Si(100)-(2×1), with one H on each dimer atom, surface Si atom (bonded to H and 3 Si; level with the surface's top heavy atom; one of 8 alike) / r2SCAN+rVV10 / bond length Si-H 1.49 Å / shortest bond length Si-Si 2.36 Å / longest bond length Si-Si 2.41 Å
gas-phase reaction [SiH2]2 → 2 SiH2 / a collision-limit estimate on ωB97M-V//PBE0-D3(BJ) (remark: not checked against measurements) / log10 of an upper bound on the high-pressure rate constant in s⁻¹ (200 °C) -8.7 / log10 of an upper bound on the high-pressure rate constant in s⁻¹ (300 °C) -4.2 / log10 of an upper bound on the high-pressure rate constant in s⁻¹ (400 °C) -1.1